[r2SCAN] PtAgCuAl3 (Pmm2), Mn substituting for Cu, 1 in 4: unit-cell parameter a = 4.133 Å, b = 4.210 Å, c-axis length = 5.978 Å, avg. dopant–NN distance (8 neighbors) = 2.631 Å, change in average atomic volume = 1.418 %